{"compound": "wurtzite aluminum nitride", "system": "substitutional Y on the Al site paired with substitutional B on the Al site, charge -1, spin 1/2, about Cs symmetry, nucleus: Y with 5 N at 2.16 to 2.62 Å, part of the defect, 3.17 Å from the atom with the most spin", "method": "HSE06", "remark": "the isotropic part lacks core polarization", "principal ⁸⁹Y hyperfine value (smallest in size) [MHz]": -16.6, "principal ⁸⁹Y hyperfine value (middle in size) [MHz]": -17.0, "principal ⁸⁹Y hyperfine value (largest in size) [MHz]": -18.9}
{"compound": "cubic yttrium oxide", "system": "substitutional Ge on the Y site, charge 0, spin 1/2, on the Y site with 6 O at a mean 2.28 Å, about C3 symmetry, nucleus: Y with 6 O at 2.18 to 2.36 Å, 4.22 Å from the atom with the most spin, mean of 3 alike", "method": "HSE06", "remark": "this charge is never the stable one; the isotropic part lacks core polarization", "principal ⁸⁹Y hyperfine value (smallest in size) [MHz]": -0.23, "principal ⁸⁹Y hyperfine value (middle in size) [MHz]": -0.28, "principal ⁸⁹Y hyperfine value (largest in size) [MHz]": -0.51}